With HSE06 hybrid DFT, we obtain for sulfur replacing oxygen complexed with magnesium replacing silicon in low quartz (SiO2) (charge -1, spin 1/2, about C1 symmetry, nucleus: O with 2 Si at 1.61 Å, 3.08 Å from the atom with the most spin) a ¹⁷O HFC principal value Aii (lowest in magnitude) of -0.69 MHz, an oxygen-17 hyperfine interaction tensor eigenvalue with the middle absolute value of -0.82 MHz, a principal component of A(¹⁷O) with the largest absolute value of -5.81 MHz and a core-polarisation term of the isotropic ¹⁷O HFCC of 1.17 MHz.
Calculations on the aqueous reaction of HF2⁻ and NH4⁺ with Si(NHSiH3)(NH2)2-NHSiH3 (a model cluster for Si3N4) that breaks the Si–N bond (extra explicit H2O: 3, etchant: 1 mol/L, preassociated, mechanism: associative) with LC-ωPBE-D3(BJ)/SMD//B3LYP-D4 (remark: this method missed its lab check) yield a ΔG(separated reactants → reactant complex) at 25 °C of 7.8 kJ/mol, a ΔG of TS1 for Si-F bond formation at 25 °C with respect to the separate reactants of 15.9 kJ/mol, a relative Gibbs energy of intermediate 1 (adduct, 25 °C, separated reactants = 0) of -45.3 kJ/mol, a Gibbs energy ΔG of transition state 2 (transfer of hydrogen) relative to the infinitely separated reactants at 25 °C of -27.0 kJ/mol, a second-intermediate free energy referenced to the free reactants (adduct, 25 °C) of -30.8 kJ/mol and a free energy of the Si–F bond-forming transition state TS3 relative to the isolated reactants at 25 °C of -2.0 kJ/mol.